A surface Si atom (bonded to F and 2 Si, and to C of the adsorbate; 1.4 Å below the adsorbate-free surface's top heavy atom) beside reacted CO2 (inserted into a surface Si-Si bond) on 2×1-reconstructed Si(100) slab with both atoms of every dimer singly F-terminated (areal coverage of 0.85 per square nanometer) was studied in r2SCAN ΔSCF on r2SCAN+rVV10 geometries (remark: other products may be lower), where its Si 2p3/2 core ionization energy (relative to the vacuum level of the surface with no adsorbate, calibrated using one experimental peak) equals 106.99 eV, its XPS chemical shift of Si 2p3/2 from the substrate component equals 1.44 eV, its initial-state contribution to the Si 2p3/2 core-level shift relative to the substrate peak equals 0.77 eV and its relaxation contribution to the Si 2p3/2 chemical shift with respect to the substrate peak equals 0.67 eV.
Within HSE06 ΔSCF on r2SCAN+rVV10 geometries, a Si atom (bonded to 4 F, and to N of the surface) of intact adsorbed SiF4 on bare β-Si3N4(0001) (coverage 0.67 per nm²) (remark: its lab check passed, but had no case like this; the surface is metastable, as it has a lower form; partly dissociated, with a bond stretched by over 18%; at best metastable, as a reacted form is lower) is found to have a Si 2p3/2 core ionization energy (relative to the vacuum level of the surface with no adsorbate, calibrated using one experimental peak) of 111.02 eV and a XPS chemical shift of Si 2p3/2 from the substrate component of 4.21 eV.
Within r2SCAN ΔSCF on r2SCAN+rVV10 geometries, a Si atom (in C2H6ClO3Si; bonded to O, C and Cl, and to O of the surface) of the adsorbed product of the step O-SiMe2Cl* + O3 → O-SiMeCl(OOOMe)* (earlier: SiMe2Cl2 binds at O-H and loses Cl as HCl) on α-cristobalite SiO2(101) with 4.9 Q³ silanols/nm² (areal coverage of 0.61 per square nanometer) (remark: its lab check passed, but had no case like this; the product may have lower forms) is found to have a Si 2p3/2 core ionization energy (relative to the vacuum level of the surface with no adsorbate, calibrated using one experimental peak) of 108.20 eV, a XPS chemical shift of Si 2p3/2 from the substrate component of -0.45 eV, an initial-state contribution to the Si 2p3/2 core-level shift relative to the substrate peak of -0.21 eV and a relaxation contribution to the Si 2p3/2 chemical shift with respect to the substrate peak of -0.24 eV.